Calculated properties

Hf3TiN2 (hafnium titanium nitride) (Amm2, No. 38)
functional: PBEsol+DMFT
largest paramagnetic-state d-shell local moment at long times: 0.078 μ_B
largest instantaneous d-electron local moment: 1.505 μ_B
quasi-particle mass in units of the bare band mass: 1.056

Ta-Mn-Ga compound TaMn2Ga (P4/mmm, No. 123)
functional: PBEsol+DMFT
largest paramagnetic-state d-shell local moment at long times: 1.278 μ_B
largest instantaneous d-electron local moment: 2.289 μ_B
quasi-particle mass in units of the bare band mass: 2.766

RhC6N6H3 (P-31m, No. 162), -2.4% biaxial strain in the (0001) plane
functional: PBEsol+DMFT
largest paramagnetic-state d-shell local moment at long times: 0.033 μ_B
largest instantaneous d-electron local moment: 1.214 μ_B

In4Pd2GaAl (P-6m2)
functional: PBEsol+DMFT
largest paramagnetic-state d-shell local moment at long times: 0.018 μ_B
largest instantaneous d-electron local moment: 0.723 μ_B
quasi-particle mass in units of the bare band mass: 1.007

CoPt4Ni3 (I4/mmm), at 4.5 GPa
functional: PBEsol+DMFT
largest paramagnetic-state d-shell local moment at long times: 1.293 μ_B
largest instantaneous d-electron local moment: 1.804 μ_B
quasi-particle mass in units of the bare band mass: 1.943

V-Co-Ni compound VCo3Ni2 (C2/m, No. 12)
functional: PBEsol+DMFT
largest paramagnetic-state d-shell local moment at long times: 0.478 μ_B
largest instantaneous d-electron local moment: 1.866 μ_B
quasi-particle mass in units of the bare band mass: 1.715

Y4FeRuCo2 (Pm), +1.5% biaxial strain in the (010) plane, other dimensions held
functional: PBEsol+DMFT
largest paramagnetic-state d-shell local moment at long times: 0.990 μ_B
largest instantaneous d-electron local moment: 2.014 μ_B
quasi-particle mass in units of the bare band mass: 1.716

TiFe3Ga2 (P4/mmm)
functional: PBEsol+DMFT
largest paramagnetic-state d-shell local moment at long times: 1.066 μ_B
largest instantaneous d-electron local moment: 1.959 μ_B
quasi-particle mass in units of the bare band mass: 1.971

NbMo2Se4Te2 (P-6m2, No. 187), +1.6% uniaxial strain along [11-20], other dimensions held
functional: PBEsol+DMFT
largest paramagnetic-state d-shell local moment at long times: 0.277 μ_B
largest instantaneous d-electron local moment: 1.771 μ_B
quasi-particle mass in units of the bare band mass: 1.125

Ti-Co compound TiCo (Pm-3m, No. 221), -3.6% uniaxial strain along [111]
functional: PBEsol+DMFT
largest paramagnetic-state d-shell local moment at long times: 0.389 μ_B
largest instantaneous d-electron local moment: 1.625 μ_B
quasi-particle mass in units of the bare band mass: 1.542

SrMoPO2 (P4/mmm, No. 123)
functional: PBEsol+DMFT
largest paramagnetic-state d-shell local moment at long times: 0.189 μ_B
largest instantaneous d-electron local moment: 1.722 μ_B
quasi-particle mass in units of the bare band mass: 1.150

Ni3N (P6322), +0.5% uniaxial strain along [1-100]
functional: PBEsol+DMFT
largest paramagnetic-state d-shell local moment at long times: 0.097 μ_B
largest instantaneous d-electron local moment: 1.072 μ_B
quasi-particle mass in units of the bare band mass: 1.541

HgMnSeTe (P3m1, No. 156), on the lattice of HgZnSeTe
functional: PBEsol+DMFT
largest paramagnetic-state d-shell local moment at long times: 4.468 μ_B
largest instantaneous d-electron local moment: 4.512 μ_B

Au-Ni-Bi compound Au6NiBi (P4/mmm, No. 123), on the lattice of Pd6NiBi
functional: PBEsol+DMFT
largest paramagnetic-state d-shell local moment at long times: 0.153 μ_B
largest instantaneous d-electron local moment: 0.957 μ_B
quasi-particle mass in units of the bare band mass: 1.312

B2 MnNi
functional: PBEsol+DMFT
largest paramagnetic-state d-shell local moment at long times: 3.478 μ_B
largest instantaneous d-electron local moment: 3.640 μ_B

Nb-Cu compound Nb3Cu5 (P4/mmm, No. 123)
functional: PBEsol+DMFT
largest paramagnetic-state d-shell local moment at long times: 0.155 μ_B
largest instantaneous d-electron local moment: 1.763 μ_B
quasi-particle mass in units of the bare band mass: 1.097

V5S8 (vanadium sulfide) (C2/m, No. 12), +1.5% biaxial strain in the (100) plane, other dimensions held
functional: PBEsol+DMFT
largest paramagnetic-state d-shell local moment at long times: 2.137 μ_B
largest instantaneous d-electron local moment: 2.509 μ_B
quasi-particle mass in units of the bare band mass: 2.452

Pd3Sb (palladium antimonide) (Pm-3m, No. 221), on the lattice of Ni3Sb
functional: PBEsol+DMFT
largest paramagnetic-state d-shell local moment at long times: 0.026 μ_B
largest instantaneous d-electron local moment: 0.689 μ_B
quasi-particle mass in units of the bare band mass: 1.030

Ti3S4Te2 (P-3m1, No. 164)
functional: PBEsol+DMFT
largest paramagnetic-state d-shell local moment at long times: 0.089 μ_B
largest instantaneous d-electron local moment: 1.516 μ_B
quasi-particle mass in units of the bare band mass: 1.080

MoTe2F (R-3m, No. 166)
functional: PBEsol+DMFT
largest paramagnetic-state d-shell local moment at long times: 0.138 μ_B
largest instantaneous d-electron local moment: 1.815 μ_B
quasi-particle mass in units of the bare band mass: 1.097

Mo-Pt compound MoPt3 (Pm-3m, No. 221)
functional: PBEsol+DMFT
largest paramagnetic-state d-shell local moment at long times: 0.833 μ_B
largest instantaneous d-electron local moment: 1.996 μ_B
quasi-particle mass in units of the bare band mass: 1.395

HfRuRhIn (P42/mmc)
functional: PBEsol+DMFT
largest paramagnetic-state d-shell local moment at long times: 0.035 μ_B
largest instantaneous d-electron local moment: 1.438 μ_B
quasi-particle mass in units of the bare band mass: 1.091

Co-Au-Cu compound CoAu3Cu (C2/c, No. 15)
functional: PBEsol+DMFT
remark: not the ground state
largest paramagnetic-state d-shell local moment at long times: 1.769 μ_B
largest instantaneous d-electron local moment: 1.915 μ_B

TiMoS2Te2 (P-6m2, No. 187), on the lattice of ZrMoS2Te2
functional: PBEsol+DMFT
largest paramagnetic-state d-shell local moment at long times: 0.199 μ_B
largest instantaneous d-electron local moment: 1.792 μ_B
quasi-particle mass in units of the bare band mass: 1.171